DFT results

When Nb on Hf's site next to Si on Hf's site in monoclinic HfO2 (P21/c) (net spin 1 μB at charge 0 and 2 μB at charge -1, in a metastable form at charge 0) is calculated with hybrid DFT (HSE06) (remark: such values missed their lab check), the relaxation energy (charge 0, from the geometry of charge -1) is 0.90 eV, the Huang Rhys factor (charge 0, from the geometry of charge -1) is 16, the effective phonon energy (charge 0, along the 0/-1 configuration coordinate) is 49 meV, the relaxation energy (charge -1, from the geometry of charge 0) is 0.87 eV, the Huang Rhys factor (charge -1, from the geometry of charge 0) is 16 and the effective phonon energy (charge -1, along the 0/-1 configuration coordinate) is 47 meV.